Simulation summary

- MgPtPd4 in Cmmm, (100) surface, 3.9 Å film: EAM (force field) surface energy σ 1.3 J m-2
- CoCrAs2 in Pmn21, (100) surface, 5.2 Å film: hybrid DFT (HSE06) calculated bandgap 0.0 eV
- Sc3FeIn3Ge2 in P-62m, (10-10) surface, 18.3 Å film: DFT (r2SCAN) electronic density of states near the Fermi level (within about 0.2 eV) 0.459 states/eV per atom
- PdNi2P, film, in (010) orientation,, thickness ≈ 8 Å, indices referred to the ordered cell, Li substituted for the outermost Pd: hybrid DFT (HSE06) E_vac − EF 3.4 eV
- Ti2NiZn5 in I4/mmm, (100) surface, 3.8 Å film: DFT (r2SCAN) electronic density of states near the Fermi level (within about 0.2 eV) 0.581 states/eV per atom, highest spin magnetic moment among all atomic sites 1.156 μB
- orthorhombic MgNi2O4 in Cmcm, #63: HSEsol highest spin magnetic moment among all atomic sites 0.960 μB
- RuIr5 in P4/mmm: hybrid DFT (HSE06) (remark: doubtful: it includes the strain energy of another functional's geometry) ΔHf 0.0 eV/atom
- trigonal In2Bi2Se5 in P-3m1, #164, neutral selenium vacancy (next to 6 In), 36-atom supercell, referenced to the pure elements: vdW-DF3-opt1 (remark: doubtful) energy of formation 1.4 eV
- orthorhombic ZrCuSi in Pnma, #62: DFT-LDA electronic density of states near the Fermi level (within about 0.4 eV) 0.447 states/eV per atom
- H3OBr, 2D form: r2SCAN+D3(BJ)-ATM (remark: doubtful) electron affinity χ 2.1 eV
- monoclinic Fe3Co3Pt2Ni2 in Pm, #6, copper-on-platinum substitution (14-fold site), 1/6 substitution: hybrid DFT (HSE06) (remark: doubtful: the cells may be in different spin or electronic states, so their differences needn't come from the stated change) electronic density of states near the Fermi level (within about 0.4 eV) 0.302 states/eV per atom, degree of spin polarisation around EF -34.28 %, net spin magnetic moment per cell 52.87 μB, highest spin magnetic moment among all atomic sites 3.327 μB
- rhombohedral Hf2NbMoC4 in R3m, #160: MS0 (remark: doubtful: it includes the strain energy of another functional's geometry) ΔHf -0.5 eV/atom
- Ca2ZnNAs in P21/m, (100) surface, 6.3 Å film: PBEsol+D3 ionisation energy 2.0 eV
- rhombohedral Zn2In2S5 in R3m, #160, bromine-on-sulfur substitution (next to 1 Zn), 1/20 substitution: r2SCAN+D3(BJ) energy of substitution 0.8 eV
- TaW4N5 in P-6m2, neutral Ta-on-W antisite (site 2 of 2), 40-atom cell, from the pure elements: PET-OMAD-S (machine-learned potential) energy of formation -2.3 eV
- HgZn5S3Se3 in Pm, P substituting for S (next to 2 Hg and 2 Zn), 1 in 6: PET-MAD-S 1.6 (machine-learned potential) energy of substitution 1.6 eV
- orthorhombic Pt3Ge2 in Cmcm, #63, rhenium-on-platinum substitution (10-fold site), 8.33% Re-doped: r2SCAN+SOC electronic density of states near the Fermi level (within about 0.4 eV) 0.407 states/eV per atom
- monoclinic In3Ga3SeTe5 in Cm, #8: HSE06+D3(BJ) calculated maximum bandgap in the neighbourhood of the Fermi energy 1.448 eV, calculated highest occupied to lowest unoccupied eigenvalue gap 1.448 eV
- monoclinic Hf5SSe8Te in Cm, #8: PET-MAD-S 1.6+D3(BJ) (machine-learned potential) wavenumber of the lowest-lying optical phonon at the Brillouin zone centre (negative if imaginary) 48.63 cm^-1
- tetragonal TaPt in P4/nmm, #129, nickel-on-platinum substitution, 1/16 substitution: r2SCAN+rVV10 energy of substitution 0.9 eV
- orthorhombic HfZr3N4O2 in Amm2, #38: DFT (PBEsol) (remark: doubtful: it relaxed to a cell whose proportions differ from the given one's by over 8%) ΔHf -2.3 eV/atom
- tetragonal FeCoPt4Ni2(1 0 0) surface in I4/mmm, #139, slab thickness = 9.5 Å: hybrid DFT (HSE06) electronic density of states near the Fermi level (within about 0.2 eV) 0.299 states/eV per atom, degree of spin polarisation around EF -21.99 %, highest spin magnetic moment among all atomic sites 3.717 μB
- Zr2TiVN4 in R3m, (11-20) surface, 6.2 Å film: hybrid DFT (HSE06) (remark: doubtful: it includes the strain energy of another functional's geometry) surface energy σ 2.5 J m-2
- B19 TiPt(1 1 0) surface in Pmma, #51, slab thickness = 8.2 Å: DFT (r2SCAN) E_vac − EF 4.3 eV
- rhombohedral LaPdCuZn in R3m, #160, neutral antisite copper on the palladium sublattice, 32-site supercell: DFT (r2SCAN) electronic density of states near the Fermi level (within about 0.4 eV) 0.587 states/eV per atom
- tetragonal BaCa4Mg in P4/mmm, #123, silver-on-magnesium substitution, 1/4 substitution: DFT (r2SCAN) electronic density of states near the Fermi level (within about 0.4 eV) 1.126 states/eV per atom
- monoclinic Sc3PdAg3O8 in C2/m, #12: vdW-DF2 calculated maximum bandgap in the neighbourhood of the Fermi energy 1.058 eV, calculated highest occupied to lowest unoccupied eigenvalue gap 1.058 eV
- rhombohedral Sc6MoO12 in R-3, #148, manganese-on-scandium substitution, 1/18 substitution: PBEsol+DMFT largest paramagnetic-state d-shell local moment at long times 3.898 μB, max. d-shell μ_inst 3.983 μB
- L12 PtCu3, titanium-on-platinum substitution, 1/8 substitution: BEEF-vdW (remark: doubtful: it includes the strain energy of another functional's geometry) energy of substitution 0.5 eV
- Y2PtGa2, film, in (010) orientation,, thickness ≈ 8 Å, indices referred to the ordered cell, Ge substituted for the outermost Ga: HISS calculated bandgap 0.0 eV
- orthorhombic MgRhIn2(0 0 1) surface in Cmcm, #63, slab thickness = 16.8 Å: DFT-LDA E_vac − EF 4.0 eV
- Zn4Te3Se in R-3m: PET-MAD-S 1.6+D3(BJ) (machine-learned potential) volume per atom 26 A^3/atom